Calculations on the transition state of the gas-phase ligand exchange PtF6 + Ga(CH3)3 → Pt(CH3)F5 + Ga(CH3)2F (triplet path) with ωB97X-D3(BJ) yield a Ga-F distance (forming bond) of 1.75 Å and a MBO of the forming Ga–F bond of 0.99.
Calculations on gaseous Hf2(NMe2)8 in the saturated vapor over solid Hf2(NMe2)8 (C2/c molecular crystal with 2 formula units in the primitive unit cell) with rev-vdW-DF2 (remark: this method missed its lab check on differences between like compounds; melting and decomposition are ignored; this method overstates metal-organics' vapor pressures, on average over tenfold; a very soft mode may overstate the entropy and pressure; this functional's sublimation energies depend on the pseudopotentials) yield a molar fraction at a saturation vapour pressure of 1 Torr of 6e-12.
Calculations on an O atom (bonded to 2 In and 1 Ga; 2.77 Å from the defect) at interstitial H (charge +1; as a hydroxyl; nearest metals In at 2.6 Å, Zn at 2.7 Å, In at 2.7 Å, Ga at 2.7 Å and In at 3.0 Å) in a-InGaZnO (In:Ga:Zn = 2:1:2) with r²SCAN (remark: not checked against measurements; a learned potential made the glass; without the cell's charged background, about 0.2 eV higher per unit of positive charge; with the core hole its sign may differ) yield an O 1s XPS binding energy shift (initial-state approximation) referenced to the mean of all O sites in the defect-free film of -0.16 eV and an O 1s binding energy shift in the initial-state approximation, relative to the same atom without the defect of 0.09 eV.
With HSE, we obtain for a nearest-neighbor W_Hf–v_O pair in ordered Hf0.5Zr0.5O2 in Pc (polar orthorhombic phase, Hf and Zr in alternate (001) planes, charge +3, spin 1/2, on the O site with 2 Hf and 2 Zr at a mean 2.19 Å, about C1 symmetry, nucleus: Hf with 7 O at 1.98 to 2.83 Å, 3.96 Å from the atom with the most spin) an integrated spin magnetization in the atom's Voronoi volume of 0.003 electrons and an atomic d spin population ρ_d (PAW sphere) of 0.002 electrons.
Calculations on a W_Si center in 3C-SiC in F-43m (neutral defect with 2 unpaired electrons, concentration 1 × 10²⁰ cm⁻³) with r2SCAN + T-matrix and Boltzmann transport (remark: this method missed its lab check; leaves out scattering by the defect's spin or reorientation) yield a lattice thermal conductivity reduction at 300 K of 65 % and an increase in thermal resistivity at 300 K of 3.6 m K/kW.
Calculations on the etch step (*Ge)2GeF2 + HF(g) + H2O(g) → (*Ge)GeF3 + *GeH + H2O(g) (HF breaking the Ge-Ge back bond, with H2O as the proton's relay; once the site has reacted with 1 HF) on Ge(111):H (1 H per top Ge) (cell area 1.25 nm²) with r2SCAN+rVV10 yield a r(Ge–F) (newly formed bond, product) of 1.74 Å and a r(Ge–H) (newly formed bond, product) of 1.52 Å.
Calculations on the (001) surface of anatase TiO2, initially clean, following adsorption of 0.8 HBr nm⁻² (1.28 nm² supercell) with r2SCAN+rVV10 (remark: a rebuilt layer, which a real surface needn't reach; the starting surface has a lower form) yield a shift of the vacuum level from the unmodified surface, relative to the potential deep in the slab of 0.57 eV.
Calculations on Ge diffusion via vacancies in Re in P63/mmc (substitutional on the Re site, paired with V_Re) with RPBE on r2SCAN geometries (remark: the same calculation in r2SCAN missed its lab check on differences between solutes) yield an activation energy for diffusion including vacancy formation, thermal equilibrium vacancies of 4.42 eV and an activation energy of diffusion at a fixed vacancy concentration of 1.29 eV.
With r2SCAN on r2SCAN+rVV10 geometries, we obtain for a Cl atom (bonded to 4 Ta of the surface) of reacted TaCl5 (split into Cl3Ta (on Ta) and 2 × Cl (on Ta)) on bare Ta(110) (coverage 0.81 per nm²) (remark: other products may be lower) a ground-state q_Bader(Cl) of -0.72 e, a Bader charge on Cl in the core-hole state, including the charge of the hole of -0.16 e and an adsorbate Bader electron gain in the core-hole state (overstates charge transfer) of 0.51.
Calculations on strontium and silicon co-doped GaN, rocksalt phase, at 4.17% and 4.17% of the cation sites, respectively (cell and ions relaxed to zero stress, single Ga44Sr2Si2N48 SQS cell) with r2SCAN+rVV10 (remark: not checked against measurements) yield a cell parameter a of 4.255 Å.
Calculations on an Al vacancy near the interface of Si3N4 on the polar faces of Al0.25Ga0.75N (5.8 Å into the Al0.25Ga0.75N from interface 1, the metal face, (0001), of Al0.25Ga0.75N against Si3N4, at a site bonded to 4 N) with r²SCAN (remark: one site in one model; the same calculation in HSE06 missed its lab check) yield an effective U for charge state -1 of -0.02 eV.
With r2SCAN+rVV10, we obtain for the reaction Mg(C5H5)2(g) → MgC5H5* + C5H5* (dissociative adsorption; MgC5H5 goes to the N atom and C5H5 to the Ga atom) at two top atoms that face each other across a trough (bare Ga and bare N) on clean GaN(10-10) surface (1.32 nm² supercell) a product-state bond length of the newly formed Mg–N bond of 2.05 Å and a product-state bond length of the newly formed C–Ga bond of 2.26 Å.
With HSE06 on r2SCAN geometries, we obtain for an H atom (neighbours Ga at 1.64 Å (which has 4 O), In at 2.14 Å (5 O); nearest O at 2.49 and 2.56 Å) at an O vacancy with one H 3.2 Å away (charge 0; as H on metal; the missing O was bonded to 1 In and 2 Ga; the metals nearest to the vacant site are In at 1.6 Å, Ga at 2.0 Å, Ga at 2.7 Å, Ga at 3.5 Å and In at 3.7 Å) in amorphous oxide of In and Ga in the atomic ratio 1:1 (remark: a learned potential made the glass; this form is never the stable one in HSE06) a N_s↑ − N_s↓ in the atom's PAW sphere of 0.003 electrons.
With ωB97M-V//ωB97X-D3(BJ), we obtain for the gas-phase proton-transfer reaction Hf(CH3O)4 + HBr → Hf(CH3O)3Br + CH3OH (remark: this method missed its lab check on transition metals' reaction enthalpies) a 298 K reaction enthalpy of -37.6 kJ/mol, a molar Gibbs energy change on reaction at 100 °C and a pressure of 1 bar of -43.7 kJ/mol, a molar Gibbs energy change on reaction at 200 °C and a pressure of 1 bar of -46.2 kJ/mol, a molar Gibbs energy change on reaction at 300 °C and a pressure of 1 bar of -48.8 kJ/mol and a molar Gibbs energy change on reaction at 400 °C and a pressure of 1 bar of -51.4 kJ/mol.
With r²SCAN, we obtain for Co interstitial in a-Y2O3 (charge state +2, averaged over the lowest-energy site in each cell) (remark: this method missed its lab check; a learned potential made the glass) a nearest-neighbor distance of Co of 1.83 Å.
Calculations on the sublimation Er2(OtBu)2(C5H5)4(s) → Er2(OtBu)2(C5H5)4(g) (P21/c molecular crystal with 2 formula units in the primitive unit cell) with rev-vdW-DF2 (remark: this method missed its lab check on differences between like compounds; probably too high, as the crystal has no thermal expansion or disorder; a very soft mode may overstate the entropy and pressure) yield a Δ_subS at 298 K and 1 bar of 228 J/(mol K).